Calculated properties

Compound; Symmetry; System; Theory; Remark; Result
Pb2HfTiO6; Pmm2; +1.5% uniaxial strain along [010]; MACE-MPA-0 (machine-learned potential); -; "ΔE vs. the undeformed cell 1.647 meV/atom; uniaxial normal stress (compression negative) 2.531 GPa"
Ga₃AlAs₃Sb; #156; +2.4% (101̄0) biaxial strain, out-of-plane dimension fixed; PBEsol; -; "ΔE vs. the undeformed cell 11.96 meV/atom; average in-plane stress (tensile positive) 3.276 GPa"
ordered Ge₀.₁₈₇₅Si₀.₈₁₂₅; #8; +1.6% (001) biaxial strain, out-of-plane dimension fixed; Tersoff (force field); -; "ΔE vs. the undeformed cell 7.049 meV/atom; average in-plane stress (tensile positive) 3.319 GPa"
Sn₂Ge₂SSe₃; #166; +2.4% isotropic strain within the (0001) plane; LDA; -; "ΔE vs. the undeformed cell 7.344 meV/atom; average in-plane stress (tensile positive) 2.196 GPa"
Pb₃Cd₃S₂Se₄; #99; +1.6% isotropic strain within the (110) plane; r2SCAN; -; "ΔE vs. the undeformed cell 4.339 meV/atom; average in-plane stress (tensile positive) 1.736 GPa"
Co₃NiSi₄; #146; -1.5% isotropic strain within the (0001) plane; PBE; doubtful; ΔE vs. the undeformed cell 6.420 meV/atom
AgO; #131; -1.6% isotropic strain within the (001) plane; PET-OMAD-S (machine-learned potential); -; "ΔE vs. the undeformed cell 1.760 meV/atom; average in-plane stress (tensile positive) -1.217 GPa"
ordered In₀.₅Ga₀.₅N; #115; under +3.6% shear between [110] and [001]; GFN1-xTB (tight binding); -; "ΔE vs. the undeformed cell 3.033 meV/atom; shear stress 1.816 GPa"